## a-Si3N4 surface bearing 4.3 NH2 groups and 4.3 NH groups per nm², reaction N-H* + HfCpCl3 → N-Hf(C5H5)Cl2* + HCl (HfCpCl3 = trichloro(cyclopentadienyl)hafnium), lateral cell area 1.16 nm², under 10 Pa of gas
transition-state theory on ωB97M-V//r2SCAN+rVV10 results
remark: not checked against measurements; its edge-sharing tetrahedra may be unusually reactive; one patch of a glass that a learned potential made; the adsorbed by-product has given its proton to another atom; the slab has a lower form
−kB d ln k_des/d(1/T) of the gaseous product at 250 °C: 0.46 eV
log10 of the desorption rate constant of the gaseous product in s⁻¹ at 250 °C: 12.1

## amorphous SiO2 with 4.1 OH per nm², reaction O-H* + SnCl4 → O-SnCl3* + HCl, 1.45 nm² cell, gas at 10 Pa
transition-state theory on HSE06-D3(BJ)//r2SCAN+rVV10 results
remark: not checked against measurements; one patch of a glass that a learned potential made; the slab has a lower form
−kB d ln k_des/d(1/T) of the gaseous product at 250 °C: 0.23 eV
log10 of the desorption rate constant of the gaseous product in s⁻¹ at 250 °C: 13.0